formula  symmetry  case  functional  result
As2Co2Ti  No. 164  +1.5% uniaxial strain along [1-100], other dimensions held  r²SCAN  D(E) averaged from about 0.2 eV below to about 0.2 eV above EF 0.746 states/eV per atom; strain energy per atom 2.292 meV/atom; tension-positive uniaxial stress 3.648 GPa
SnAg2SbBi2  Cm  -  BEEF-vdW  D(E) averaged from about 0.2 eV below to about 0.2 eV above EF 0.403 states/eV per atom
Nb11W  No. 71  -1.5% uniaxial strain along [010]  GGA-PBEsol  volume 17 Å3/atom
BrCl4InK4  No. 8  +1.2% biaxial strain in the (001) plane  CHGNet 0.3.0 (machine-learned potential)  volume 34 Å3/atom